Simulation summary

Crystal	Case	Functional	Remark	Change in the ideal tensile strength from the perfect crystal's (that being pulled the same way in its smallest cell) [%]
Σ3 (111)[1-10] symmetric tilt grain boundary in fluorite NiSi2	boundary-normal tension at 0 K under lateral constraint, 30-site bicrystal cell (narrowest 3.8 Å across), GB-to-GB distance 16 Å	RPBE	not checked against measurements	-53.1
the Σ5 (210)[001] symmetric tilt grain boundary in L12 Al3Sc	pulled along its normal at 0 K with the lateral lattice held, 56-site bicrystal 4.1 Å across at its narrowest with boundaries 13 Å apart	PBEsol	not checked against measurements	-21.9
the (101)[010] symmetric tilt grain boundary in C11b MoSi2	pulled along its normal at 0 K with the lateral lattice held, 30-site bicrystal 3.2 Å across at its narrowest with boundaries 15 Å apart	r2SCAN	not checked against measurements; too small to tell from the scatter between runs	-6.0